compound & system & method & mean Bader charge on Si atoms [e] & mean Bader charge on Zr atoms [e] & mean Bader charge on O atoms [e] \\
\hline
polar orthorhombic (Pca21) ZrO2 with Si on 6.25% of the cation sites & (001) film at -1% biaxial strain, one quasi-random Zr30Si2O64 cell & r2SCAN+rVV10 & 3.31 & 2.69 & -1.36 \\